Simulation summary

Formula, Space group, Theory, Remark, "Energy of mixing ΔE_mix (reference states: BeO and BeS, both in space group P42/mnm) [meV per atom]"
Be4SO3, Imma, PBEsol, doubtful: the cell and its end members may not have kept one structure, 204.9